DFT results

HSE06 ΔSCF on r2SCAN+rVV10 geometries predicts that a surface Zn atom (bonded to 3 O, and to O of the adsorbate; 1.4 Å below the adsorbate-free surface's top heavy atom) beside the adsorbed product of the step OH* + MeOH → OMe* + H2O on hydroxylated w-ZnO(0001) with a bridging OH coverage of 5.6 nm⁻² (θ = 0.92 nm⁻²) (remark: the slab has an unscreened polarization field; the slab's own field lowers the top's lines by roughly 0.2 eV against the substrate's; its calibration, in a metal, may not carry over; the product may have lower forms) has a binding energy Eb of the zinc 2p3/2 level with respect to the vacuum level of the surface without adsorbates (calibrated to one measured line) of 1024.40 eV.